Calculated properties

| formula | space group | case | method | remark | result |
|---|---|---|---|---|---|
| Pca2_1 ZrO2 (010) slab in vacuum (6 cation layers) | - | polarization along c, H2O adsorbed on both sides, 4 per side per 27 Å² surface cell | HSE06 on r2SCAN+rVV10 geometries | not checked against measurements; some molecules are loosely bound and turn easily; sensitive to the arrangement of H; the k-mesh can miss a band edge | ionization energy of the surface with the higher vacuum level 8.58 eV; ionization energy of the surface with the lower vacuum level 7.04 eV; EA (higher-vacuum-level surface) 3.00 eV; electron affinity (EA) on the lower-vacuum-level side 1.46 eV; calculated E_gap (counting any surface states) 5.58 eV |
| amorphous Si3N4 with 4.3 NH2 and 4.3 NH per 100 Å² of surface | - | reaction [C4H7O2]* + HfCp(NMe2)3 → NMe2* + [C4H7O2]Hf(C5H5)(NMe2)2 (HfCp(NMe2)3 = (cyclopentadienyl)tris(dimethylamido)hafnium) at a full inhibitor layer of butanoic acid (bound by nPrCOOH + NH2* → C4H7O2* + NH3; 4.3 per nm²), surface cell area 1.16 nm², p = 10 Pa | transition-state theory on rev-vdW-DF2//r2SCAN+rVV10 | not checked against measurements; from a constrained structure, not a true saddle; its edge-sharing tetrahedra may be unusually reactive; one patch of a glass that a learned potential made; the final products' energy is unknown; the slab has a lower form; with estimated vibrations | log10 of the site-normalised net rate (s⁻¹) at 150 °C, parallel reactions not considered -77.6; log10 of the site-normalised net rate (s⁻¹) at 250 °C, parallel reactions not considered -63.6; log10 of the site-normalised net rate (s⁻¹) at 350 °C, parallel reactions not considered -54.1 |
| dissociative electron attachment to gas-phase SiClI yielding I⁻ and SiCl | - | - | ωB97M-V//ωB97X-D3(BJ) | not checked against measurements | thermochemical reaction threshold ΔE(0 K) -0.01 eV |
| hcp Re | - | structure optimized with r2SCAN | PBEsol + Boltzmann transport with a constant mean free path | the same calculation in r2SCAN missed its lab check; the lattice has imaginary phonons at 295 K in one or more functionals | apparent carrier density 1/(e·abs(⟨RH⟩)) at 295 K 12.9 ×10²² cm⁻³; μ_Hall/ℓ (T = 295 K, MFP ℓ in nm) 0.826 cm² V⁻¹ s⁻¹ |
| TiSi2 | Fddd | dissolved Pd, rich limits set by the pure elements or spontaneous vacancies, ignoring other compounds | r2SCAN | not checked against measurements | Ti-rich equilibrium activation enthalpy of interstitial diffusion, with its most stable site as the zero of energy 2.59 eV; Si-rich equilibrium activation enthalpy of interstitial diffusion, with its most stable site as the zero of energy 2.84 eV |
| RuO(EtCp) adsorbed on Ru(0001) | - | - | optB88-vdW//rev-vdW-DF2 | the same calculation in rev-vdW-DF2 missed its lab check | reaction energy to form it from solid ruthenium and gaseous CH4, H2O and H2 5.70 eV |
| nitrogen substituting for oxygen in amorphous indium gallium zinc oxide (In:Ga:Zn = 2:1:3) | - | O site with initial bond lengths O–In = 2.05, 2.28, 2.29 Å and O–Zn = 2.16 Å | r2SCAN | a learned potential made the glass; not checked against measurements, and a related check on crystals missed; one site in one model | (+/-) level relative to the valence band maximum 0.70 eV |
| 2,4-pentanedione (enol tautomer) on bare Co(0001) | - | non-dissociative adsorption, θ = 1.19 nm⁻² | r2SCAN+rVV10 | this method missed its lab check | Ead (negative values indicate attraction to the surface) -1.37 eV |
| vanadium on Se's site in free-standing monolayer 2H-WSe2 | - | - | rev-vdW-DF2 | a lower bound, as the guest's own compounds aren't counted; not checked against measurements | formation energy of the neutral defect, W-rich, relative to body-centred cubic V 3.32 eV; formation energy of the neutral defect, Se-rich, relative to body-centred cubic V 4.06 eV |
| Mo4 cluster on a (0001)-oriented α-Al2O3 substrate fluorinated to a surface density of 15.3 bridging F/nm² | - | putative global minimum, unreacted with the surface | rev-vdW-DF2 | the same calculation in r2SCAN+rVV10 missed its lab check | Eb = [n E_adatom/slab − E_cluster/slab − (n − 1) E_slab]/n 2.82 eV; energy required to detach a single atom from the cluster onto the bare surface as an isolated adatom 4.31 eV; E/atom above the bulk metal 3.79 eV; Eb = (E_slab + n E_atom − E_cluster/slab)/n 2.97 eV; fragmentation energy into adsorbed clusters of 2 and 2 atoms 2.47 eV |
| cristobalite-like GeSe2 | I-42d, #122 | O_{Se} | HSE06 | a charge may not be stable; a further charge may be stable | q_max (stable charge states) 0.00 e |
| Pca2_1 HfO2 (011) slab in vacuum (5 cation layers) | - | c as the polar axis, unpassivated | one-shot HSE06 on r2SCAN+rVV10 orbitals and geometries | not checked against measurements; the k-mesh can miss a band edge | electron affinity from the bulk CBM at the positive polar surface 0.09 eV; E_vac − E_CBM(bulk) at the negative polar face 1.64 eV |
| Cr on S's site in free-standing monolayer 2H-MoS2 | - | - | dielectric-dependent range-separated hybrid r2SCAN | - | favoured charge state q for EF in the middle of the gap 0.00 e; upper end of the range of stable charges 1 e; lower limit of the stable charge-state range -1 e |
| addition RuO4(g) + BH3(g) → RuH(O)3(BH2O)(g) | - | - | ωB97M-V//ωB97X-D3(BJ) (ωB97X-V for some structures) | not checked against measurements; DFT didn't confirm the whole path; spin-contaminated; a lower saddle may exist | TS enthalpy at 298 K relative to separated reactants (singlet pathway, step 2 of 2) -34.2 kJ mol⁻¹ |
| elementary step Ta(CH3O)2* + * → Ta(CH3O)* + CH3O* on Si-terminated TaSi2(10-12) | - | - | RPBE//rev-vdW-DF2 | this method puts whole depositions too far uphill | ΔEr (each adsorbed species calculated separately) -0.15 eV |
| amorphous InGaZnO4 (cooled at 270 K/ps) | - | Ga atom (bonded to 4 O; 3.41 Å from the defect) at interstitial H (charge -1; as a hydroxyl; nearest metals Zn at 2.5 Å, Ga at 2.8 Å, In at 2.9 Å, Zn at 3.0 Å and Ga at 3.1 Å) | HSE06 on r2SCAN geometries | such values missed their lab check; a learned potential made the glass; metals trap two of the electrons, and in HSE06 such forms are almost never as stable as charge +1; includes a lasting rearrangement of the glass | ⁷¹Ga quadrupolar coupling constant C_Q 28.5 MHz |
| rhombohedral Sb2Te3 | - | B_{Te}, substitutional on Wyckoff letter c (multiplicity 6), antimony coordination number 3, mean neighbour distance 3.00 Å | r2SCAN+rVV10 | - | N_unpaired (q = -2) 1; N_unpaired (q = -3) 0.0 |
| HCHO(ads) → HCO(ads) + H(ads) on MeCp-covered Ir(111) (1.9 MeCp/nm²) | - | lateral cell area: 1.61 nm² | harmonic transition-state theory on rev-vdW-DF2 | this method missed its lab check on clean surfaces' barriers; any barrier to entering the layer is left out; the saddle is mainly another motion than the bond's breaking | common logarithm of the reaction probability per surface collision from the gas phase at 300 °C, layer blocking not included 0.0 |
| Mo(110)-(2×1)-O (θ = 1/2, 3-fold hollow sites) | - | surface Mo atom (bonded to 2 O, H and 10 Mo, and to C of the adsorbate; 1.1 Å below the adsorbate-free surface's top heavy atom) beside intact adsorbed MgCp2, adsorption density 0.89 nm⁻² | r2SCAN+rVV10 | partly dissociated, with a bond stretched by over 18% | shortest Mo–O bond length 2.05 angstrom; largest bond length d(Mo–O) 2.11 angstrom; length of the Mo–H bond 2.12 angstrom; minimum Mo–Mo bond length 2.56 angstrom; length of the longest molybdenum–molybdenum bond 3.19 angstrom; Mo–C bond length to the adsorbate 2.53 angstrom |
| reaction Rh(acac)(cod)* → Rh(cyclo[CH2CH2CHCHCH2CHCHCH])(acac)* + H* on Rh(111) precovered with 10.2 Si per nm² | - | 1.57 nm² cell, acac: acetylacetonate, cod: 1,5-cyclooctadiene | optB88-vdW//rev-vdW-DF2 | the same calculation in rev-vdW-DF2 missed its lab check on clean surfaces' barriers; a bond is so stretched that an adsorbate may be little more than its pieces; an adsorbed state may be short-lived; the barrier may be far too high, as the path may not begin at the reactant's lowest pose; the surface itself rearranges; only an estimate, as no saddle converged | activation energy from the adsorbed reactant 1.36 eV |
| clean (100)-oriented MgO surface | - | surface O atom (bonded to 4 Mg, and to Zr of the adsorbate; 0.6 Å above the adsorbate-free surface's top heavy atom) beside intact adsorbed ZrCp(NMe2)3, adsorption density 0.71 nm⁻² | r2SCAN+rVV10 | a bond of the surface opens | shortest O–Mg bond length 2.17 angstrom; largest bond length d(O–Mg) 2.26 angstrom; O–Zr bond length to the adsorbate 2.27 angstrom |
| CoSi2 | Fm-3m | fluorite-type structure, in shear on (001) along [100], other stresses relaxed | RPBE | - | true stress in shear at 1.4% strain 1.20 GPa; true stress in shear at 3.5% strain 2.88 GPa; true stress in shear at 7% strain 4.92 GPa |
| pair of neutral Ge and Rb atoms in vacuum | - | ΔE = E_pair − ΣE_atom, lowest electronic state identified | scalar-relativistic ωB97M-V | not checked against measurements | interaction potential at an internuclear distance of 1.3 Å 45.45 eV; interaction potential at an internuclear distance of 1.4 Å 31.16 eV; interaction potential at an internuclear distance of 1.5 Å 21.47 eV; interaction potential at an internuclear distance of 1.6 Å 14.88 eV; interaction potential at an internuclear distance of 1.8 Å 7.214 eV; interaction potential at an internuclear distance of 2 Å 3.433 eV |
| the gas-phase ion-pair formation e⁻ + MnCp2 → MnCp⁺ + Cp⁻ + e⁻ | - | - | r2SCAN-D4//ωB97X-D3(BJ) | not checked against measurements; a ground state's spin is unsure | thermochemical reaction threshold ΔE(0 K) 8.09 eV |